Simulation summary

cyclic C(CHCH2)CHCHCHCHCH adsorbed on the Mo(110) surface by detailed balance with unit sticking on rev-vdW-DF2 (remark: this method missed its lab check on binding energies) => log10 of the desorption rate constant in s⁻¹ (200 °C) -23.9, log10 of the desorption rate constant in s⁻¹ (300 °C) -16.3, log10 of the desorption rate constant in s⁻¹ (400 °C) -10.9